We ran r2SCAN+rVV10 on the (02-21) face of N3S3F3 (R-3) and found that its surface energy is 0.15 J/m².
We ran r²SCAN on the (012) face of Zn6Ir11B5 (Pmm2) and found that its surface energy is 2.06 J/m².
When the (001) face of WSn4Hg3Ag8Se16 (P1) is calculated with r2SCAN+rVV10, the surface energy is 0.31 J/m².
When the (11-20) face of BeCu4Er (R3m) is calculated with r²SCAN, the surface energy is 1.74 J/m².
When the (100) face of face-centered cubic Hf is calculated with r²SCAN, the surface energy is 1.71 J/m².
We ran r²SCAN on the (110) surface of Zr4CuSi (P4/mcc) and found that its surface energy is 2.02 J/m².
When the (101) surface of Ac2InTe (Cmcm) is calculated with r²SCAN, the surface energy is 0.61 J/m².
We ran r2SCAN+rVV10 on the (20-1) surface of Sr2Rh2Sb (C2/c) and found that its surface energy is 1.08 J/m².
When the (0001) surface of NdPdSb (P63/mmc) is calculated with r²SCAN, the surface energy is 1.19 J/m².
When the (010) face of ordered Mg1.875Cd0.125TaN3 (P1) is calculated with r²SCAN, the surface energy is 1.29 J/m².
We ran RPBE on the (110) face of Bi5InZn2 (Cm) and found that its surface energy is 0.17 J/m².
When the (100) face of Rh7Tb4As6 (Im-3m) is calculated with r²SCAN, the surface energy is 1.49 J/m².